DFT results

According to GW (G0W0 from PBE), AlGaIn2O6 (No. 187) (P = 9 GPa) has a calculated direct gap Eg,dir of 3.874 eV.

According to PBE+D3, K5AgSe3 (P-62m) has a calculated direct gap Eg,dir of 1.127 eV.

At the rSCAN level, InAlPSb (Pmm2) shows a calculated direct gap Eg,dir of 0.631 eV.

At the DFT-r2SCAN level, Ga2Ca5As6 (No. 55) (P = 0.5 GPa) shows a calculated direct gap Eg,dir of 0.382 eV.

According to HSE06@PBE, an ultrathin sheet of InSbSe3 has a calculated direct gap Eg,dir of 1.712 eV.

According to HSE06@PBE, Pt2KS3 (No. 166) has a calculated direct gap Eg,dir of 2.127 eV.

At the DFT (LDA) level, Al3PSb2 (No. 44) (at the lattice parameters of Ga3PSb2) shows a calculated direct gap Eg,dir of 0.756 eV.

According to PBE0, Ti2Sc2O7 (No. 12) (+1.5% biaxial strain parallel to (010)) has a calculated direct gap Eg,dir of 6.254 eV.